First-principles data

DFT (r2SCAN) predicts that a two-dimensional crystal of In$_{2}$TaNbP$_{4}$Br$_{4}$ (remark: doubtful: it includes the strain energy of another functional's geometry) has an E$_{f}$ of -0.5 eV atom⁻¹.

DFT (LDA) gives Mg2Zn2SeTe3 (space group Pm) a theoretical E$_{gap}$ of 0.6 eV.